Calculated properties

rutile (titanium dioxide), Pd(Ti) center, charge -1, spin 1/2, about D2h symmetry, nucleus: Ti with 6 O at 1.88 to 2.01 Å, 2.91 Å from the atom with the most spin, mean of 2 alike
functional: DD-PBE0 on HSE06 geometries
remark: hardly checked against measurements for such a metal
⁴⁷Ti isotropic hyperfine coupling constant: 1.22 MHz
A_dip(⁴⁷Ti) (A∥ = A_iso + 2A_dip): 0.37 MHz